{"compound": "4H-carborundum", "system": "Sr atom occupying a Si lattice site, 4H polytype, quasi-cubic (k) Si site, charge -2", "method": "r²SCAN", "smallest eigenvalue of the on-site force-constant matrix of Sr [eV/Å²]": 18.0, "intermediate principal value of the onsite force-constant tensor Φii of the strontium atom [eV/Å²]": 18.0, "largest eigenvalue of the on-site force-constant matrix of Sr [eV/Å²]": 18.2}
{"compound": "zinc-blende gallium monoarsenide", "space_group": "F-43m", "system": "Sr atom occupying a Ga lattice site, charge -1, Sr relaxed off the site", "method": "r²SCAN", "remark": "rough, as an atom is too loosely held to be harmonic", "smallest eigenvalue of the on-site force-constant matrix of Sr [eV/Å²]": 5.1, "intermediate principal value of the onsite force-constant tensor Φii of the strontium atom [eV/Å²]": 5.1, "largest eigenvalue of the on-site force-constant matrix of Sr [eV/Å²]": 9.8}